Computed values

- Ru7Rh (space group Amm2), +3.6% shear, axes [001] and [100]: CHGNet 0.3.0 (machine-learned potential) strain-induced change in total energy 3.087 meV per atom, shearing stress (τ) 1.927 GPa